Calculated properties

## N_ad on Al₃Sc(111) (mixed Al/Sc termination), least strongly bound atom of the N adlayer (4.6 nm⁻², 4 per cell), lowest-energy site, other adatoms remaining on the surface
rev-vdW-DF2 results
height of the nitrogen atom over the uppermost atoms of the pristine surface: -0.04 Å
shortest N–Al distance: 1.84 Å
d(N–N) to the nearest other atom of the adlayer: 3.12 Å
net charge on nitrogen (Bader partitioning): -2.30 e

## a free-standing (110) film of 6 cation layers cut from tetragonal (P42/nmc) HfO2, indexed on a 3.6 × 3.6 × 5.2 Å cell, at +1.5% biaxial strain, bare, held to its symmetry
HSE06 on r2SCAN+rVV10 geometries results
remark: not checked against measurements; keeps its phase only while its symmetry is held; the k-mesh can miss a band edge
energy from the valence band maximum to the vacuum level (average of both surfaces): 8.00 eV
mean electron affinity of the two faces: 3.10 eV
calculated bandgap (counting any surface states): 4.9 eV

## the reaction Ni(tmeda)(C2H5)Cl* + H* → Ni(tmeda)Cl* + C2H6* on Al/Ni-terminated NiAl(110), tmeda: tetramethylethylenediamine
r2SCAN+rVV10//rev-vdW-DF2 results
remark: this method puts whole depositions too far uphill
energy change of the surface reaction, each species adsorbed on its own: -1.34 eV

## O vacancy near the amorphous SiO₂/amorphous InGaZnO₄ interface (model 2), 6.4 Å into the amorphous InGaZnO4 from interface 2, total charge +2, reaction: H in the O vacancy + H on a nearby anion → the vacancy + H2
HISS results
remark: one path at one site in one model; not checked against measurements
activation energy of the forward reaction: 1.37 eV
activation energy of the reverse reaction: 0.53 eV
energy change of the reaction (products minus reactants): 0.83 eV